{"formula": "indium monoarsenide (InAs)", "case": "Au incorporated on the In sublattice (Au_{In}), neutral charge state, spin magnetic moment 2 μ_B", "xc": "DFT (r2SCAN)", "d_NN(Au–As) [Å]": 2.51, "interatomic distance r between Au and its 2nd–4th closest As atoms [Å]": 2.55}